Calculated properties

[r2SCAN+rVV10] a C dangling bond (backed by three Si) near the interface of SiO2 on the polar faces of 4H-SiC (model 3), 0.8 Å into the 4H-SiC from interface 2, the C face, (000-1), of 4H-SiC against SiO2, total charge 0, reaction: C• + H2 → C-H + H (remark: one path at one site in one model; the same calculation in HSE06 missed its lab check): energy of the initial state relative to the neutral dangling bond alone and H2 in the gas = 0.08 eV, energy of the transition state relative to the neutral dangling bond alone and H2 in the gas = 0.27 eV, energy of the final state relative to the neutral dangling bond alone and H2 in the gas = 0.08 eV, reaction energy from separated reactants to separated products = 0.16 eV
[r2SCAN] a Si dangling bond (backed by three O) near the interface of SiO2 on Si(111) (model 2), 1.2 Å into the amorphous SiO2 from interface 1, total charge 0, reaction: Si• + H2 → Si-H + H (remark: one path at one site in one model; the same calculation in HSE06 missed its lab check): energy of the initial state relative to the neutral dangling bond alone and H2 in the gas = 0.01 eV, energy of the transition state relative to the neutral dangling bond alone and H2 in the gas = 0.43 eV, energy of the final state relative to the neutral dangling bond alone and H2 in the gas = 0.35 eV, reaction energy from separated reactants to separated products = 0.43 eV
[r2SCAN] a Ga dangling bond (backed by three As) near the interface of Al2O3 on In0.5Ga0.5As(110), 1.2 Å into the In0.5Ga0.5As from interface 1, the upper (110) face of In0.5Ga0.5As against Al2O3, total charge 0, reaction: Ga• + H2 → Ga-H + H (remark: one path at one site in one model; the released atom ends up bonded, not free; not checked against measurements): energy of the initial state relative to the neutral dangling bond alone and H2 in the gas = 0.20 eV, energy of the transition state relative to the neutral dangling bond alone and H2 in the gas = 0.79 eV